Simulation summary

HSE run on La(SH)2Cl (space group P21/m, #11) finished: calculated bandgap energy = 3.73 eV
r²SCAN run on Ba3PtZrSe2S4 (space group Cc, #9) finished: shear modulus G = 22 GPa, modulus of elasticity = 56 GPa
GGA-PBEsol run on Co21Zn2C6 (space group Fm-3m, #225) finished: volume = 9.2 A^3/atom
r²SCAN+rVV10 run on Cs2Mo6Se3S3 (space group P-6, #174) finished: net spin moment = 0.00 μB/atom
r²SCAN run on Sc3B4Br (space group R-3m, #166) finished: net spin moment = 0.00 μB/atom
r²SCAN run on LaHf2N4 (space group Pnma, #62) (remark: the magnetic order is undecided) finished: maximum local magnetic moment = 0.20 μB, magnetic polarization J = 0.07 T, absolute value of the spin polarization at EF = 28 %, energetic preference for ferromagnetism over the lowest-lying alternative ordering = 3 meV per magnetic atom
r²SCAN run on AgCuVO4 (space group Pnma, #62) finished: density = 5.70 g/cc, energy above the convex hull of competing phases = 11 meV atom⁻¹, cohesion energy = 4.79 eV/atom
r²SCAN run on K4Ba4Bi4HfSn3O24 (space group Fmmm, #69) finished: formation energy from the elements = -2.00 eV/atom
r²SCAN run on yttrium monoxide (YO) (space group R-3m, #166) finished: density = 4.82 g/cc, energy above the convex hull of competing phases = 88 meV atom⁻¹, cohesion energy = 6.62 eV/atom, N(EF) = 0.18 per eV per atom
r²SCAN run on Ta2Co2AlSb (space group I-42d, #122) finished: net spin moment = 0.00 μB/atom
r²SCAN+U run on Hg3V2O8 (space group P4332, #212) finished: net spin moment = 0.00 μB/atom
r²SCAN+rVV10 run on Ba32Ga12O (space group P1) finished: volume = 41.3 A^3/atom